First-principles data

compound	symmetry	case	expt.	functional	remark	result
rutile iridium oxide	-	-1% uniaxial strain along [110]	unstrained IrO2 (P42/mnm): resistivity 50 μΩ cm (300 K)	DFT (PBEsol)	-	room-temperature resistivity 8 μΩ cm
monoclinic Cd₂MnI₂Cl₄	#12	-	-	optPBE-vdW	-	average volume per atom 30 A^3/atom
Co2Si2Ge	P-3m1	-	-	SevenNet-0 (machine-learned potential)	-	isotropic shear modulus μ (Hill approximation) 28.97 GPa; polycrystalline Young's modulus (Hill) 81.24 GPa; elastic tensor component C11 185.2 GPa; elastic tensor component C12 126.4 GPa; elastic tensor component C13 102.3 GPa; elastic tensor component C33 209.7 GPa
Sc2SeS2	Pm	-	-	DFT (PBEsol)	doubtful	⟨ε∞⟩ 8.367; directionally averaged long-wavelength refractive index 2.893